Computed values

hybrid DFT (HSE06) predicts that trigonal SrMg5P4 (11-20) (space group P-3m1) (6.3 Å film) has a calculated min. direct gap of 1.637 eV.
DFT (r2SCAN) gives monoclinic Hf2Nb2C3 (001) (space group C2/m) (5.3 Å film) an average nearest-neighbor distance of 2.154 Å, a separation of the film's two opposite outermost atomic planes of 3.595 Å and a minimum distance between any two atoms of 2.066 Å.
HISS gives trigonal HfPt2O6 (10-10) (space group P-31m) (13.5 Å film) (remark: doubtful: it includes the strain energy of another functional's geometry) a surface energy per unit area of 3.0 J m⁻².
DFT (PBEsol) predicts that the (110) surface of Ta3NbC (space group C2/m) (6.3 Å film) has a density of states within about 0.2 eV of the Fermi energy of 0.844 states/eV per atom.
DFT (r2SCAN) gives the point defect C_P in rhombohedral Zr5P2S4 (space group R-3m) (1 in 6) a density of states within about 0.4 eV of the Fermi energy of 0.351 states/eV per atom.
hybrid DFT (HSE06) gives tetragonal SrPdSi3 (100) (space group I4mm) (4.3 Å film) a density of states within about 0.2 eV of the Fermi energy of 0.404 states/eV per atom.
PBE0 gives monoclinic YAl2InN4 (space group C2/m) a calculated band-gap energy of 3.7 eV.
HSE12s gives tetragonal Ta5Cu4Ge4 (101) (space group I4/m) (6.9 Å film) a calculated band-gap energy of 0.0 eV.
DFT (PBEsol) gives orthorhombic Li2ZnGeO4 (lithium zinc germanate) (space group Pmn2_1) a conduction-band effective mass of 0.38 m_0.
PBEsol0 gives monoclinic MoOCl3 (molybdenum oxytrichloride) (space group P2_1/c) a calculated width of the largest electronic gap close to E_F of 3.232 eV, a calculated ε(lowest unoccupied) − ε(highest occupied) of 3.232 eV and a largest local spin magnetic moment μ_spin of 0.464 Bohr magnetons.
DFT (r2SCAN) predicts that Zr substituting for Y (site 2 of 2) in Y4ZnC2Bi (space group P-6m2) (1 in 16) has an energy of substitution of -0.6 eV.
PET-MAD-S 1.6 (machine-learned potential) gives the neutral point defect N_i in orthorhombic Sc6ZnAl5 (space group Cmmm) (36-atom cell, from the pure elements) a defect formation enthalpy ΔH_f of -2.8 eV.